the gas-phase dissociative electron attachment e⁻ + IF4 → IF3⁻ + F / ωB97M-V//ωB97X-D3(BJ) (remark: not checked against measurements) / thermochemical reaction threshold ΔE(0 K) -0.87 eV
slab model of the orthorhombic Pca21 Hf0.5Zr0.5O2 (010) surface (free-standing, 4 cation layers), polarized along c, alternating planes of hafnium and zirconium, 2 oxygen per 27 Å² of each face exchanged for 2 fluorine apiece / r2SCAN on r2SCAN+rVV10 geometries (remark: not checked against measurements) / bulk energy of the parent phase with respect to monoclinic P21/c bulk 54.6 meV per cation
wurtzite ZnS containing 8.33 at.% magnesium relative to total cations, fully relaxed, single Zn44Mg4S48 SQS / HSE06 (remark: not checked against measurements) / open-circuit LA velocity along c, vL^D 5.96 km s⁻¹
V_O defect in the interface region of a-Al2O3 on a-InGaZn4O7, 0.2 Å deep in the a-Al2O3 layer measured from interface 1, bonded to 1 Al, 1 Ga and 2 Zn / HSE06 (remark: one site in one model; a nearby site is lower; a lower state of another sort isn't counted; not converged with the cell's size; a lower structure may be missing; this method missed its lab check) / effective correlation energy U for defect charge q = +1 -0.69 eV
the reaction CH2CC* → CH2* + C2* on Si-terminated MnP-type RhSi(011) (axes b < a < c) / optB88-vdW//rev-vdW-DF2 (remark: not checked against measurements) / ΔE_rxn (species adsorbed separately) 0.65 eV
InGaZnO4 in P2/m, F on O's site next to Li on Zn's site, Ga and Zn ordered in rows, charge +1, spin 1/2, on the O site with 3 In and 1 Zn at a mean 2.12 Å, about Cs symmetry, nucleus: O with 1 Ga at 1.93 Å and 3 In at 2.20 to 2.29 Å, 2.73 Å from the atom with the most spin, mean of 2 alike / HSE06 / p-projected spin magnetization within the atom's PAW sphere 0.036 electrons
gaseous B(vinyl)2⁺, singlet, cation of: divinylboron / ωB97X-D3(BJ) / B partial atomic charge (Hirshfeld) 0.44 e / Hirshfeld charge on each vinyl ligand 0.28 e
amorphous In-Ga-Zn oxide (In:Ga:Zn = 3:1:2), O atom (bonded to 2 In and 1 Ga; to 1 In, 1 Ga and 1 Zn without the defect; 2.64 Å from the defect) at interstitial H (charge -1; as H on metal; nearest metals Zn at 1.7 Å, In at 1.9 Å, Ga at 2.4 Å, Zn at 3.2 Å and In at 3.3 Å) / HSE06 on r2SCAN geometries (remark: such values missed their lab check; a learned potential made the glass; usually not the lowest form at this charge) / ¹⁷O quadrupolar coupling constant C_Q 5.03 MHz
gaseous SiMe4 / PBE0-D3(BJ) / permanent dipole moment 0.00 D / HOMO level -8.31 eV / calculated H-L gap 8.05 eV / zero point energy 386.2 kJ/mol / standard entropy S° at 298 K 356 J/(mol K) / strongest IR band position (harmonic) 878 cm⁻¹
amorphous Ta2O5 with 4.7 OH per nm², inhibitor layer of 3-hexyne (bound by hexyne + H* → C6H11*), 1.27 nm² cell / rev-vdW-DF2//r2SCAN+rVV10 (remark: r2SCAN+rVV10 missed its lab check on layers' densities and losses; one patch of a glass that a learned potential made; the slab has a lower form; this layer may not form) / saturated surface coverage, with filling stopped when sites run out or the energy gain per further molecule is more than 0.6 eV below that of the first 3.1 molecules per nm²
reaction Ru(C6H6)(chd)* → Ru(cyclo[CH2CHCHCHCHCH])(C6H6)* + H* on Ru(0001) precovered with 7.5 NH per nm², 1.59 nm² cell, chd: 1,3-cyclohexadiene / rev-vdW-DF2 (remark: this method missed its lab check on clean surfaces' barriers) / barrier height from the adsorbed reactant to the transition state 0.88 eV
aminated monoclinic HfO2(001), with 3.8 bridging NH2 and 3.8 bridging OH per nm², O atom (in C2H3O2; bonded to C; accepting an H bond from N) of reacted acetic acid (split into C2H3O2 (on Hf) and H (on N)), coverage 0.95 per nm² / PBEsol ΔSCF on r2SCAN+rVV10 geometries (remark: its lab check passed, but had no case like this; the surface is metastable, as it has a lower form; other products may be lower) / BE(O 1s) relative to E_vac of the surface prior to adsorption (single-line experimental calibration) 536.21 eV / O 1s chemical shift referenced to the substrate's own O 1s line 1.40 eV
Ta(NtBu)(NEt2)3 adsorbed on bare W(110), associative (non-dissociative) adsorption at 0.67 nm⁻² / vdW-DF2 (remark: the same calculation in r2SCAN+rVV10 missed its lab check) / ΔE_ads (negative means binding) -0.37 eV
gas-phase abstraction Ir(acac)(CO)2 + OH → Ir(CH3C(O)CHC(CH2)O)(CO)2 + H2O, acac: acetylacetonate / PW6B95-D3(BJ)//ωB97X-D3(BJ) (remark: the same calculation in ωB97M-V missed its lab check on activation energies) / doublet TS enthalpy relative to isolated reactants (T = 298 K) -10.0 kJ/mol
bare TiN(100), MoO2Cl2 adsorbed on a full inhibitor layer of benzotriazole (bound by benzotriazole → C6H4N3* + ½ H2; 5.0 per nm²), less one molecule per cell,, 1.78 nm² cell, gas at 10 Pa / transition-state theory on rev-vdW-DF2//r2SCAN+rVV10 (remark: not checked against measurements; it binds more strongly between the inhibitors; its electronic state is in doubt; with estimated vibrations) / log10 of the equilibrium fractional coverage by the intact molecule at 400 °C, ignoring reactions -10.6
elementary step CH3CH(CH3)NCHCHO* + O* → CH3CH(CH3)NCHCO* + OH* on Ni(111) / harmonic transition-state theory on r2SCAN+rVV10//rev-vdW-DF2 (remark: the same calculation in rev-vdW-DF2 missed its lab check on barriers) / log10 of the site-normalized forward rate constant in s⁻¹ at unit coverages, 200 °C 2.4 / log10 of the site-normalized forward rate constant in s⁻¹ at unit coverages, 300 °C 4.3 / log10 of the site-normalized forward rate constant in s⁻¹ at unit coverages, 400 °C 5.6 / 300 °C reverse rate constant per site at unit coverages, log10(k/s⁻¹) 3.1